Simulation summary

SnTl$_{2}$SeS [P2$_{1}$/m, monoclinic] was studied in DFT-HSE06, where its calculated E$_{g}$ (direct) equals 0.72 eV, its calculated E$_{g}$ (with SOC) equals 0.63 eV and its calculated smallest direct gap including spin–orbit coupling (SOC) equals 0.64 eV.